wurtzite AlN, Zn-Mg pair (Zn_Al–Mg_Al), charge 0, spin 1, about Cs symmetry, nucleus: N with 2 Al at 1.88 Å, 1 Mg at 2.06 Å and 1 Zn at 2.06 Å, with the most spin by HSE06 hybrid DFT -> ¹⁴N HFC principal value A_ii (lowest in magnitude) -4.08 MHz, intermediate-magnitude principal value of the ¹⁴N hyperfine tensor -8.46 MHz, A(¹⁴N) principal value (largest in magnitude) 35.3 MHz, core-polarization contribution to the ¹⁴N isotropic hyperfine coupling constant -15.9 MHz